formula & symmetry & system & functional & remark & result \\
\hline
Zr$_6$GaSi & P$\bar{6}$m2 & - & r²SCAN & - & reflectance at 589 nm 56.08 %; real refractive index (589 nm) 3.399; imaginary refractive index (589 nm) 3.406; real refractive index (193 nm) 1.669; imaginary refractive index (193 nm) 2.577 \\
Cs3RbI4 & Im-3m & - & GGA-PBEsol & - & ρ 4.581 g/cc; mean nearest-neighbour distance 3.879 angstrom; lattice constant a 8.959 angstrom; I-site bond length averaged over the 8 nearest neighbours 3.879 angstrom \\
CeAs5 & P21/m & - & HSE & doubtful: it includes the strain energy of another functional's geometry & enthalpy of formation -0.63 eV atom⁻¹ \\
Cu2ZnGeTe4 & I-4 & +0.5% uniaxial strain along [001] & PBEsol+D3(BJ)+U & - & strain energy per atom 0.081 meV atom⁻¹; uniaxial stress (tension positive) 0.214 GPa \\
Pt2Mo-type VNi2 & Immm & +1.2% biaxial strain in the (001) plane & MEAM (force field) & doubtful: it relaxed to a cell whose proportions differ from the given one's by over 8% & strain energy per atom 3.993 meV atom⁻¹; direction-averaged in-plane stress σ$_{ip}$ (positive for tension) 4.328 GPa \\
cubic magnesium germanide & - & +1% uniaxial strain along [001] & LDA & - & median optical excitation energy 2.627 eV \\
Co6ZrSi4 & P-6m2 & - & LDA & - & DOS near E$_F$ (about ±0.4 eV) 0.647 states/eV per atom \\
sulfuryl chloride & Fdd2 & at 1 GPa & ωB97X & - & calculated E$_{gap}$ 11.18 eV \\